Simulation summary

According to r2SCAN+rVV10, a single Ru adatom on monolayer MoTe2 has an adatom–Te bond length (shortest) at the lowest-barrier diffusion transition state of 2.50 Å, a saddle-point height over the outermost atom of the clean surface, lowest-energy hopping path of 1.54 Å, an atoms-in-molecules (AIM) charge at the saddle point of the minimum-barrier hop of 0.06 e and an absolute Hirshfeld spin moment of the adatom at the saddle point of the easiest hop of 1.74 Bohr magnetons.